Calculated properties

Y3Co4Ga2 in C2/m | r²SCAN with spin–orbit coupling | magnetocrystalline anisotropy constant: 0.092 MJ/m³ | magnetic anisotropy energy (MAE): 0.024 meV per magnetic atom | anisotropy field Ba: 0.60 T | dimensionless magnetic hardness (κ): 0.88 | upper bound on (BH)_max: 30 kJ/m³